DFT results

## WReSn in No. 139
SevenNet-l3i5 (machine-learned potential) results
average volume per atom: 19.0 Å^3/atom

## Pt4InP in P4/mmm, neutral Pt vacancy, 24-atom cell, from the pure elements
MS0 results
remark: doubtful: it includes the strain energy of another functional's geometry
defect formation energy: 1.41 eV

## ordered GaP0.875As0.125 in No. 42
rSCAN results
calculated largest eigenvalue gap in the neighborhood of the Fermi level: 1.828 eV
calculated occupied-unoccupied gap: 1.828 eV

## CdSnZn2Te4 in No. 12
PET-OMat-S (machine-learned potential) results
K_0: 47 GPa

## MgO2 in No. 205
r2SCAN+rVV10 results
remark: doubtful: it includes the strain energy of another functional's geometry
enthalpy of formation: -2.00 eV atom⁻¹
measured: formation enthalpy -622 kJ/mol (298 K)

## TaRuSi(010) in No. 11, 3.7 Å film
r2SCAN+SOC results
remark: doubtful: it includes the strain energy of another functional's geometry
specific surface energy: 2.62 J/m²

## Mo3RuFe8 in P3m1, neutral Mo vacancy (next to 12 Fe, 1 Mo and 3 Ru), 36-atom cell
r²SCAN results
average outward displacement of the defect's nearest neighbors: -0.006 Å
maximum displacement of a host atom from its unrelaxed position: 0.051 Å

## β-SrCN2 in R-3m, (11-20) surface, 3.9 Å film
HSE06 results
specific surface energy: 0.49 J/m²

## NaGeSbO5 in No. 15, N_O (site 2 of 3), 1 in 20
PBEsol results
net spin magnetization integrated over the cell: 1 Bohr magnetons
largest local spin magnetic moment μ_spin: 0.639 Bohr magnetons

## Sn3Si3N8 in P-6
r²SCAN results
length of lattice vector a: 8.216 Å
c lattice constant: 3.145 Å

## half-Heusler TiPtGe in No. 216, Rh_Ti, 1 in 8
TASK results
net spin magnetization integrated over the cell: 1 Bohr magnetons
largest local spin magnetic moment μ_spin: 0.650 Bohr magnetons

## Mg3N2 in No. 206, Na_Mg, 1 in 24
MACE-MPA-0 (machine-learned potential) results
substitutional energy: 2.69 eV

## CaCo2SiP(100) in No. 107, 3.8 Å film
PBEsol results
work function Φ: 4.07 eV

## LaCoGe3(100) in No. 107, 8.6 Å film
HSE03 results
DOS within ~0.2 eV of E_F: 0.470 states/eV per atom

## ZnGeO3 in No. 62, Cu_Ge, 1 in 8
PBEsol results
substitutional energy: 5.06 eV

## MoV4SSe9 in No. 160, Vac_Se[0] (site 3 of 9), 45-atom cell
rVV10 results
average outward displacement of the defect's nearest neighbors: 0.398 Å
maximum displacement of a host atom from its unrelaxed position: 1.556 Å

## Mo10Si5P in No. 97, Sb_Si (next to 8 Mo and 2 P), 1 in 15
r²SCAN results
DOS within ~0.4 eV of E_F: 0.680 states/eV per atom

## Sr4Pd5Zn3 in No. 187, Cu_Pd (site 2 of 4), 1 in 15
MS1 results
DOS within ~0.4 eV of E_F: 0.405 states/eV per atom

## β-Ti3Au, Nb_Au, 1 in 8
SevenNet-l3i5 (machine-learned potential) results
substitutional energy: 1.56 eV

## ordered CaGa1.5Al0.5(010) in No. 8, 4.5 Å film
HSEsol results
calculated bandgap energy: 0.00 eV

## WCuAl in P3112
PET-MAD-S 1.6 (machine-learned potential) results
remark: without LO-TO splitting
top zone-centre optical mode: 371 cm⁻¹

## TaMoN in P4/nmm, (101) surface, 11.4 Å film
MVS results
remark: doubtful
DOS within ~0.2 eV of E_F: 0.447 states/eV per atom

## Zr6RuSe2 in P-62m
HSE12s results
calculated bandgap energy: 0.00 eV

## GeP in R-3m
r²SCAN results
DOS within ~0.2 eV of E_F: 0.032 states/eV per atom

## Sr2Pd3InSn4 in No. 115, In_i[0], 30-atom cell, from the pure elements
r²SCAN results
defect formation energy: 0.77 eV

## Ti7NbN8 in R-3m
r²SCAN results
length of lattice vector a: 3.003 Å
c lattice constant: 59.23 Å

## Be2Re in P63/mmc, (10-10) surface, 7.5 Å film
HISS results
remark: doubtful: it includes the strain energy of another functional's geometry
specific surface energy: 4.19 J/m²

## Ag2Al2SeS3 in C2
PET-OMat-S (machine-learned potential) results
transverse elastic wave velocity in the polycrystal: 2.159 km s⁻¹
elastic-constant Debye temperature T_D: 256.3 K

## ordered FrBr0.4I0.6(110) in No. 12, 15.2 Å film
HSE06 results
mean nearest-neighbour (NN) spacing: 3.671 Å
vertical distance between the film's topmost and bottommost nuclei: 14.45 Å
shortest interatomic distance d_min: 3.416 Å

## RuRhPt2Al4 in No. 99
PBEsol results
DOS within ~0.4 eV of E_F: 0.288 states/eV per atom

## Hf5TaC6 in No. 12
PBEsol results
K_0: 265 GPa

## K2AgVS4 in No. 15, neutral antisite vanadium on the Ag sublattice, 32-atom cell, from the pure elements
r²SCAN results
defect formation energy: -1.62 eV